DFT (r2SCAN) run on monazite-type CaSeO4 finished: net spin moment = 0.00 μB/atom